- ZnCu2O4 (space group No. 88), at 600 K: r2SCAN force from third-order IFCs as % of that from second-order IFCs at classical thermal displacements 23, four-phonon percentage of the total scattering rate of heat-carrying phonons 12, off-diagonal contribution to lattice thermal conductivity in percent 13
- Sr2CoB2O6 (space group No. 12): PBEsol+U high-frequency dielectric constant 3.62, phonon contribution to the static permittivity 7.66, index of refraction 1.90, n_max − n_min 0.115, electronic zero-frequency reflectivity R(0) 0.097, electronic polarizability αe 13.7 Å³ per formula unit
- TaCuK2Se4 (space group No. 70), p-type transport: r2SCAN+SOC 300 K Seebeck coefficient when doped to 1e+18 carriers per cubic centimeter 654 μV/K, 300 K Seebeck coefficient when doped to 1e+19 carriers per cubic centimeter 456 μV/K, 300 K Seebeck coefficient when doped to 1e+20 carriers per cubic centimeter 260 μV/K, 300 K Seebeck coefficient when doped to 1e+21 carriers per cubic centimeter 94 μV/K
- TiZrS6 (space group No. 6), at 600 K: r2SCAN+rVV10 median speed of heat-carrying phonons along the highest-κ direction 2.7 km s⁻¹, median phonon lifetime (heat-carrying modes, κ_max direction) 4.2 ps
- VMg14SrO16 (space group No. 47): r2SCAN+U average vibrational frequency of the strontium atoms 220 cm-1, average vibrational frequency of the magnesium atoms 319 cm-1, average vibrational frequency of the vanadium atoms 294 cm-1, average vibrational frequency of the oxygen atoms 416 cm-1
- Cd3BeTe4 (space group P-43m): r2SCAN and r2SCAN+rVV10 highest polar LO phonon frequency 406 cm-1
- Ni4Sc3Si4 (space group No. 71): r2SCAN plasma frequency ωp 2.8 eV, rms Fermi velocity √⟨v_F²⟩ 0.32 ×10⁶ m/s, DOS at EF summed over both spin channels 0.41 per eV per atom, λ 0.26, electron-phonon coupling parameter for transport 0.25, phonon energy at which the cumulative transport electron-phonon coupling reaches half its total 23 meV
- PbS (space group Cmcm): HSE06+SOC S (undoped, τ ∝ 1/DOS, 600 K) -3 μV/K, S (undoped, τ ∝ 1/DOS, 900 K) 62 μV/K